Computed values

We ran r2SCAN on ordered Mg0.25Cd0.25Zn0.5O (I-42m) and found that its average on-site force constant of Mg is 218 N/m, its average on-site force constant of Cd is 164 N/m, its average on-site force constant of Zn is 162 N/m and its average on-site force constant of O is 193 N/m. We ran r2SCAN on ordered Sr0.5Ca0.5F2 (I41/amd) and found that its average on-site force constant of Sr is 152 N/m, its average on-site force constant of Ca is 122 N/m and its average on-site force constant of F is 82 N/m. We ran r2SCAN+rVV10 on ordered Mg0.5Cd0.5Te (Amm2) and found that its average on-site force constant of Mg is 77 N/m, its average on-site force constant of Cd is 76 N/m and its average on-site force constant of Te is 91 N/m. When Ba3MgPtO6 (R-3c) is calculated with r2SCAN, the average on-site force constant of Ba is 115 N/m, the average on-site force constant of Mg is 125 N/m, the average on-site force constant of Pt is 641 N/m and the average on-site force constant of O is 156 N/m. When wolframite-type manganese molybdate is calculated with r2SCAN+U, the average on-site force constant of Mn is 135 N/m, the average on-site force constant of Mo is 671 N/m and the average on-site force constant of O is 227 N/m. When Mn(SeO4)2 (C2/m) is calculated with r2SCAN+rVV10, the average on-site force constant of Mn is 437 N/m, the average on-site force constant of Se is 843 N/m and the average on-site force constant of O is 268 N/m. We ran r2SCAN on rubidium tetraperoxotantalate (Rb3Ta(O2)4) (I-42m) and found that its average on-site force constant of Rb is 41 N/m, its average on-site force constant of Ta is 722 N/m and its average on-site force constant of O is 220 N/m. When HfFeSi (Pnma) is calculated with r2SCAN, the average on-site force constant of Hf is 209 N/m, the average on-site force constant of Fe is 160 N/m and the average on-site force constant of Si is 213 N/m. When Cs3Mo2O7Br (P63/mmc) is calculated with r2SCAN, the average on-site force constant of Cs is 33 N/m, the average on-site force constant of Mo is 960 N/m, the average on-site force constant of O is 258 N/m and the average on-site force constant of Br is 26 N/m. When CoTeO4 (P2/m) is calculated with r2SCAN+U+rVV10, the average on-site force constant of Co is 191 N/m, the average on-site force constant of Te is 662 N/m and the average on-site force constant of O is 228 N/m. When DyCrO4 (I4122) is calculated with r2SCAN+U, the average on-site force constant of Dy is 207 N/m, the average on-site force constant of Cr is 734 N/m and the average on-site force constant of O is 233 N/m. When Cs3Mg2Cl7 (I4/mmm) is calculated with r2SCAN+rVV10, the average on-site force constant of Cs is 35 N/m, the average on-site force constant of Mg is 78 N/m and the average on-site force constant of Cl is 53 N/m.